First-principles data

GaMnF5 (C2/c) was studied in r2SCAN+U, where its electron effective mass along b equals 0.51 m_e, its electron effective mass me* at 14° from c equals 0.52 m_e and its me* (14° from a*) equals 0.52 m_e.

Within r²SCAN, Rh6FeB3 (Cm) is found to have a product of resistivity and electron mean free path along the least favourable axis of 26.0 ×10⁻¹⁶ Ω m² and a spin polarization P of the electric current of 24 %.

119Sn Mössbauer spectroscopy of SnRb6Br8 (R-3) was studied in r2SCAN+rVV10, where its isomeric shift of Sn referred to CaSnO3 or SnO2 equals 4.22 mm/s, its tin quadrupole splitting Δ equals -0.06 mm/s, its electric field gradient Vzz at Sn equals 0.68 ×10²¹ V/m² and its Sn quadrupolar asymmetry parameter ηQ equals 0.00.

Within r2SCAN+rVV10, Ag3Sb2F18 (P21/c) is found to have an electron effective mass along b of 9.1 m_e and an electron m* (∥ c) of 14 m_e.

CoSnS (P21/c) was studied in r²SCAN, where its band gap pressure coefficient equals 1.9 meV/GPa, its calculated ∂Eg/∂(ln V) equals -0.22 eV, its calculated slope of the minimum direct gap vs. ln(V/V0) equals -2.17 eV and its B equals 119 GPa.

Within r²SCAN, YNi3Al9 (R32) is found to have a N(EF) of 0.18 per eV per atom.

ScTa3Ru4 (Pmmm) was studied in r²SCAN, where its interband imaginary permittivity ε″ at 0.5 eV equals 66, its interband imaginary permittivity ε″ at 0.75 eV equals 33, its interband imaginary permittivity ε″ at 1 eV equals 25, its interband imaginary permittivity ε″ at 1.25 eV equals 19, its interband imaginary permittivity ε″ at 1.5 eV equals 17 and its interband imaginary permittivity ε″ at 2 eV equals 20.

Rh5Hf4Sc (P4/mmm) was studied in r²SCAN, where its product of resistivity and electron mean free path along the least favourable axis equals 8.95 ×10⁻¹⁶ Ω m².

Within r²SCAN, Al2CaC2 (P-3m1) is found to have a B0 of 132 GPa.

Within r²SCAN, AlAgMg2 (Cmcm) (remark: elastically unstable) is found to have an elastic stiffness constant C44 of -11.2 GPa, an elastic stiffness constant C55 of 28.4 GPa and an elastic stiffness constant C66 of 41.0 GPa.

AgIn (Pmmn) was studied in r²SCAN, where its real part of the relative permittivity at 633 nm equals -24 and its ε2 at 633 nm equals 21.

Within r²SCAN, Al3PdSc3Ge2 (P-62m) is found to have a Sc 3d PDOS at EF (states/eV/Sc atom) of 0.72, a Pd 4d PDOS at EF (states/eV/Pd atom) of 0.25, an Al 3p PDOS at EF (states/eV/Al atom) of 0.25, a Ge 4s PDOS at EF (states/eV/Ge atom) of 0.029 and a Ge 4p PDOS at EF (states/eV/Ge atom) of 0.15.

Within r2SCAN+rVV10 shifted to the HSE06 gap, Ge2SiAs3 (C2/m) is found to have a calculated absorption edge offset above Eg of 0.51 eV, an E_onset (direct absorption, α = 10/μm) of 2.18 eV, a linear absorption coefficient (direct transitions, 589 nm) of 9.3 per μm and an ideal solar cell efficiency for a 0.5 μm thick absorber with direct absorption only of 23.6 %.

MnPbSr2O6 (P21/c) was studied in r2SCAN+U, where its energy above the ground-state hull equals 50 meV/atom, its density ρ equals 6.90 g/cm3 and its spin-orbit-corrected formation energy per atom equals -2.211 eV atom⁻¹.

SnIn2Ir3Y3 (Amm2) was studied in r²SCAN, where its In 5p PDOS per atom integrated over occupied states equals 2.1, its normalized first moment of the occupied In 5p projected density of states about EF equals -2.88 eV, its Sn 5s PDOS per atom integrated over occupied states equals 1.3, its normalized first moment of the occupied Sn 5s projected density of states about EF equals -8.11 eV, its Sn 5p PDOS per atom integrated over occupied states equals 2.7 and its normalized first moment of the occupied Sn 5p projected density of states about EF equals -3.37 eV.

Au3LaSr2 (Cmmm) was studied in r²SCAN (remark: metallic, and in good metals electrons carry most of the heat), where its K/μ equals 2.38, its longitudinal sound velocity vL equals 2.90 km s⁻¹, its speed of sound (transverse waves) equals 1.51 km s⁻¹, its average elastic wave velocity vm equals 1.69 km s⁻¹, its θD equals 167 K and its minimum phonon thermal conductivity equals 0.36 W/m·K.

Within r²SCAN, NpFrF6 (R-3) is found to have a mean atomic volume of 20.1 Å^3/atom.

TiMoAs2 (P-3m1) was studied in r²SCAN, where its product of resistivity and electron mean free path along the least favourable axis equals 22.9 ×10⁻¹⁶ Ω m².

Li4Ni2H3P4O16 (P1) was studied in r2SCAN+U, where its net spin moment equals 0.00 Bohr magnetons per atom.

Within r2SCAN+rVV10, Y4AsTe2S (P2/m) is found to have a normalized first moment of the occupied Te 5s projected density of states about EF of -12.52 eV, a Te 5p PDOS per atom integrated over occupied states of 4.6, a normalized first moment of the occupied Te 5p projected density of states about EF of -4.12 eV, a S 3p PDOS per atom integrated over occupied states of 4.6 and a normalized first moment of the occupied S 3p projected density of states about EF of -5.54 eV.

C13H11N3O2 (P-1) was studied in r2SCAN+rVV10, where its energy above the ground-state hull equals 202 meV/atom, its atomization energy per atom equals 5.18 eV atom⁻¹ and its density ρ equals 1.49 g/cm3.

AuAg3F6 (P21/c) was studied in r²SCAN, where its electron effective mass along an axis tilted 2 degrees from [101] equals 1.8 m_e, its electron effective mass along b equals 3.3 m_e and its electron effective mass along an axis tilted 15 degrees from [10−1] equals 4.1 m_e.

YNbB3 (P21/m) was studied in r²SCAN, where its reflectance (λ = 450 nm) equals 43 %, its reflectance (λ = 550 nm) equals 51 %, its reflectance (λ = 633 nm) equals 53 % and its reflectance (λ = 650 nm) equals 53 %.

Within r²SCAN, Cu3(PO4)2·H2O (C2/c) is found to have an energy above the ground-state hull of 1 meV/atom, an atomization energy per atom of 4.60 eV atom⁻¹ and a density ρ of 4.07 g/cm3.